DFT results

LaSc2Si3 (space group P4/mmm)
functional: PBEsol
theoretical energy gap: 0.00 eV

ZnPtAl5 (space group P4/mmm, tetragonal)
functional: LDA
formation energy per atom: -0.31 eV/atom

Sn3AsO4F3 (space group R3)
functional: WC
formation energy per atom: -1.64 eV/atom

SrFeOsO6 (space group P312, trigonal)
functional: r2SCAN
remark: doubtful
average distance from Fe to its 6 nearest neighbors: 1.860 Å